Computed values

PBEsol predicts that Na4K3RbS4 (No. 107) has a transverse speed of sound in a polycrystal of 2.433 km/s and an elastic Debye temperature of 272.8 K.

PET-OMat-S (machine-learned potential) predicts that Ba3SrCa2S6 (Cm) has a formation energy of -2.08 eV per atom.

PET-OMAD-S (machine-learned potential) predicts that pyrite-type ruthenium disulfide has a longitudinal speed of sound in a polycrystal of 7.247 km/s, a transverse speed of sound in a polycrystal of 4.349 km/s and an elastic Debye temperature of 587.9 K.

HSE06 gives AlGa3InAs2Sb3 (No. 8) a lowest optical phonon at the zone centre (negative if imaginary) of 44.23 cm⁻¹.

HSE06 gives AlYCO (No. 186) a computed band gap of 2.23 eV.

PBEsol+DMFT gives Al8CoFeMn2 (No. 139) a largest lasting moment of a d shell in the paramagnet of 0.985 μB, a largest instantaneous moment of a d shell of 2.047 μB and a mass enhancement of the quasiparticles of 2.133.

r2SCAN predicts that Rb4MgP2 (R-3m) has an electron effective mass of 0.25 electron masses.

r2SCAN+D3(BJ) gives zinc metatitanate (No. 36) a volume of 10.4 Å³ per atom.

r2SCAN predicts that Ag2Ni3Co (No. 10) has a formation energy of 0.26 eV per atom.

r2SCAN gives BaSb2Al2O7 (No. 155) (+2.4% uniaxial strain along [11-20], other dimensions held) (remark: without LO-TO splitting) a highest zone-center phonon of 991 cm⁻¹.

PBEsol+SOC gives NiCo4Fe (No. 156) a density of states within about 0.2 eV of the Fermi level of 1.081 states/eV per atom, a largest spin moment on one atom of 2.383 μB and a largest orbital moment on one atom, in size of 0.086 μB.

r2SCAN+rVV10 gives AlPt2 (No. 36) a computed band gap of 0.00 eV.